DFT (LDA) gives a neutral v_Te center (next to 3 Ge and 3 Sb) in GeBiSbTe₄ (R3m, no. 160) (28-atom cell, from the pure elements) (remark: doubtful: it includes the strain energy of another functional's geometry) a formation energy of 2.0 eV.